Calculated properties

- pristine Mo(110), O atom (in CH3OS; bonded to S, and to Mo of the surface) of reacted MeSO3H (split into CH3OS (on Mo), O (on Mo) and OH (on Mo)), surface coverage 0.89 nm⁻²: r2SCAN ΔSCF on r2SCAN+rVV10 geometries (remark: its lab check passed, but had no case like this; other products may be lower) core-level O 1s binding energy (from the Fermi level, calibrated to one measured line) 530.61 eV
- one Bi atom on free-standing monolayer 1T-SnS2 with one S vacancy in the upper face: rev-vdW-DF2 on r2SCAN+rVV10 geometries (remark: not checked against measurements; may not be converged; from below, a trap on the path costs more to leave) barrier to pass through the sheet from where it lands (from above) 1.93 eV, barrier to pass through the sheet from where it lands (from below) 2.02 eV
- amorphous InGaZnO4 generated with a cooling rate of 270 K/ps, Zn atom (bonded to 4 O; 2.54 Å from the defect) at interstitial H (charge -1; as H on metal; nearest metals Ga at 1.5 Å, Zn at 2.5 Å, In at 2.6 Å, Zn at 2.9 Å and In at 3.3 Å): LAK on r2SCAN geometries (remark: such values missed their lab check; a learned potential made the glass; usually not the lowest form at this charge) quadrupole coupling C_Q of ⁶⁷Zn 21.1 MHz
- GaN, Va_N center, charge +2, spin 1/2, about C3v symmetry, nucleus: Ga with 4 N at 1.93 to 1.98 Å, 3.05 Å from the atom with the most spin, mean of 6 alike: PBEsol on HSE06 geometries (remark: this charge is never the stable one; rough, as it's sensitive to the k-mesh; the isotropic part lacks core polarization) isotropic ⁶⁹Ga hyperfine coupling a 27.4 MHz, axial ⁶⁹Ga hyperfine coupling b (A∥ = a + 2b) 1.47 MHz
- clean (100) surface of TiN, reaction C6H9* + H2 → hexyne + H* at a full inhibitor layer of 3-hexyne (bound by hexyne → C6H9* + ½ H2; 2.8 per nm²), slab cell with a surface area of 1.78 nm²: r2SCAN+rVV10 (remark: this method missed its lab check on layers' densities and losses) activation barrier (from the adsorbed state) 0.69 eV, transition-state energy (relative to the separated reactants) 0.47 eV, reaction energy (from the separated reactants to the adsorbed products) 0.00 eV, reaction energy (from the separated reactants to the separated products) 0.72 eV, desorption energy of the gaseous product 0.72 eV
- monoclinic HfO2 [P21/c], Mg on Hf's site next to interstitial H, charge 0, spin 1/2, about C1 symmetry: r2SCAN on HSE06 geometries (remark: this charge is never the stable one) net spin on all the H atoms 0.00 electrons, net spin on all the Hf atoms -0.03 electrons, net spin on all the Mg atoms 0.00 electrons, net spin on all the O atoms 1.03 electrons
- amorphous 2:2:1 indium-gallium-zinc oxide, Ga atom (bonded to 5 O at 1.84 to 2.05 Å), quenched sample no. 7, free of defects: HSE06 on r2SCAN geometries (remark: such values missed their lab check; a learned potential made the glass) quadrupole coupling C_Q of ⁷¹Ga -8.1 MHz
- amorphous 1:1:2 indium-gallium-zinc oxide, O atom (bonded to 1 Ga and 2 Zn; 3.24 Å from the defect) at an O vacancy holding one H (charge +1; as H on metal; the missing O was bonded to 2 In and 2 Zn; nearest metals Zn at 1.9 Å, In at 2.1 Å, In at 2.5 Å, Zn at 3.0 Å and Ga at 3.4 Å): LAK on r2SCAN geometries (remark: such values missed their lab check; a learned potential made the glass) quadrupole coupling C_Q of ¹⁷O 3.16 MHz
- C2H4 on a clean silicon (100) surface, p(2×2) reconstruction with asymmetric (buckled) dimers, undissociated, 0.85 molecules/nm²: r2SCAN+rVV10 (remark: this method missed its lab check) adsorption energy (negative if bound) -2.34 eV
- 1,3-dimethylimidazol-2-ylidene adsorbed on Ru(0001), with a full layer of H in fcc hollows, coverage 0.99 per nm², reacted: C5H9N2 (with H from the surface, unbound): vdW-DF2 (remark: not checked against measurements; other products may be lower) reactive adsorption energy from the gas (negative if exothermic) -1.58 eV
- F on the Se sublattice in 2D Janus MoSSe (2H, free-standing monolayer): r2SCAN+rVV10 + SOC (remark: such values missed their lab check) transition level above valence band (+1/0) 0.74 eV, transition level below conduction band (+1/0) 0.86 eV, transition level relative to the vacuum level (+1/0) -5.07 eV, transition level above valence band (0/-1) 1.78 eV, transition level below conduction band (0/-1) -0.18 eV, transition level relative to the vacuum level (0/-1) -4.04 eV
- Ce-alloyed polar Pca2₁ ZrO2 with Ce on 6.25% of cation sites, single-domain (111) epitaxial film at -3% in-plane biaxial strain, single Zr30Ce2O64 SQS, 1 ∥ long axis, 3 ∥ polarization defined relative to the fluorite phase: r²SCAN (remark: not checked against measurements) elastic constant C11 404 GPa, elastic constant C22 400 GPa, elastic constant C33 382 GPa, elastic constant C23 138 GPa, elastic constant C13 138 GPa, elastic constant C12 173 GPa
- In4AsP3 [P-43m], Ti_i center, ordered alloy: r2SCAN+rVV10 with HSE06 band edges (remark: a lower state may be missing; a further charge may be stable) lowest stable charge 0.00 e
- ZrSiO4 [I4_1/amd], Au_Si center: r2SCAN with HSE06 band edges (remark: spin-orbit coupling matters here, and is left out; less sure for a partly filled d or f shell; the host's gap may be too narrow) transition level above valence band (-2/-3) 4.05 eV, transition level below conduction band (-2/-3) 2.40 eV
- amorphous 4:1:1 indium-gallium-zinc oxide, In atom (bonded to 5 O at 2.08 to 2.17 Å) (the higher in coupling of 2 such), quenched sample no. 2, free of defects: r²SCAN (remark: such values missed their lab check, which had only other elements; a learned potential made the glass) quadrupole coupling C_Q of ¹¹⁵In 267 MHz, field-gradient asymmetry η 0.78
- the reaction CH3CH2CH2* → CH3CHCH2* + H* on Al-terminated θ-CuAl2(001): RPBE//rev-vdW-DF2 (remark: not checked against measurements) reaction energy (each species adsorbed separately) 0.42 eV
- amorphous In-Zn oxide (In:Zn = 1:1), Zn atom (bonded to 4 O; 3.79 Å from the defect) at an O vacancy (charge 0; the missing O was bonded to 2 In and 1 Zn; nearest metals In at 1.7 Å, Zn at 2.0 Å, In at 2.2 Å, In at 3.1 Å and Zn at 3.8 Å): LAK on r2SCAN geometries (remark: such values missed their lab check; a learned potential made the glass) quadrupole coupling C_Q of ⁶⁷Zn 20.1 MHz
- amorphous Al2O3 with 7.2×10¹⁴ F atoms/cm², reaction Al(NMe2)2* + F* + Ga(NMe2)3(g) → Al(NMe2)3* + GaF(NMe2)2(g) at a top Al atom (originally bonded to 2 O and 2 F), A = 1.11 nm² per surface cell: HSE06-D3(BJ)//r2SCAN+rVV10 (remark: not checked against measurements; a state may be metastable; one patch of a glass that a learned potential made; the surface is metastable, as it has a lower form) reaction energy of the ligand's uptake 0.34 eV
- Si3Ge in the P-4m2 structure with 6.25% substitution of Ge by Ga (7.5×10²⁰ cm⁻³), non-SOC calculation, ordered alloy host at its undoped r2SCAN lattice constants, periodic neutral impurity array: TASK on r2SCAN geometries (remark: not checked against measurements) Fermi level below the valence band edge (undoped host with as many holes in rigid bands) 0.318 eV, density of states at the Fermi level (undoped host with as many holes in rigid bands) 4e+21 per eV per cm³
- bixbyite In2O3 [Ia-3], Sn_In center, In(S6) site, q = +1, without phonon-carrier scattering, n_def = 1e20 cm⁻³: r2SCAN + T-matrix and Boltzmann transport (remark: this method missed its lab check on dopants that give free carriers) mean phonon-defect scattering rate from the mass change alone (0.5 THz) 1.8e-05 ns⁻¹, mean phonon-defect scattering rate from the mass change alone (1 THz) 0.00030 ns⁻¹, mean phonon-defect scattering rate from the mass change alone (1.5 THz) 0.0017 ns⁻¹, mean phonon-defect scattering rate from the mass change alone (2 THz) 0.0068 ns⁻¹, mean phonon-defect scattering rate from the mass change alone (3 THz) 0.12 ns⁻¹, mean phonon-defect scattering rate from the mass change alone (4 THz) 0.11 ns⁻¹
- α-cristobalite SiO2(101) with 4.9 NH2 per nm², reaction N-H* + SiH3(NiPr2) → N-SiH3* + HNiPr2 (first ligand exchange), 1.63 nm² cell: HSE06-D3(BJ)//r2SCAN+rVV10 with a CCSD(T) cluster correction (remark: not checked against measurements; the surface is metastable, as it has a lower form) adsorption energy before reaction (negative if bound) -0.69 eV, reaction energy (from the separated reactants to the separated products) -0.42 eV, reaction energy (from the separated reactants to the adsorbed products, before desorption) -0.66 eV, desorption energy of the gaseous product 0.24 eV
- HfO2:Al (Pca2₁, Al on 12.5% of cation sites, 3.12% of O sites vacant for charge balance), dopants filling adjacent (010) cation planes in turn, zero stress, Hf28Al4O62 supercell, homogeneous polarization switching via the tetragonal phase: r2SCAN+rVV10 (remark: this method missed its lab check; the tetragonal structure is distorted; real films switch at far lower fields) intrinsic coercive field from the path's steepest slope (forward) 31.9 MV/cm, intrinsic coercive field from the path's steepest slope (backward) 14.6 MV/cm
- the aqueous cleavage of the Zr-O bond of ZrF3-OZr(OH)3 (a cluster model of ZrO2) by acid hydrolysis with H3O⁺, 3 further explicit waters, etchant at 1 mol/L, hydrolysis: B3LYP-D4/C-PCM (remark: this method missed its lab check; the metal has fewer neighbors than in many solids, so may react far more easily than its film; the metal may hold too few waters; ωB97M-V's barriers on metals are below measured ones; forms with a further bridge, which can be much lower, were left out) Gibbs energy rise at 25 °C (between the two points that set ωB97M-V's barrier) 49.8 kJ/mol
- isolated system of one neutral chlorine atom and one neutral antimony atom, state: lowest found, ratio: interaction energy / unscreened nuclear repulsion energy: scalar-relativistic r2SCAN (remark: not checked against measurements) screening function (2 Å apart) -0.000303, screening function (2.2 Å apart) -0.000545